Simulation summary

Crystal	Space group	Theory	Mass per unit volume [g/cm^3]	Formation energy ΔEcp relative to the most competing phases [meV/atom]	Cohesive energy of the solid [eV per atom]
Li4FeSb2	P4_122	r2SCAN	4.09	70	2.80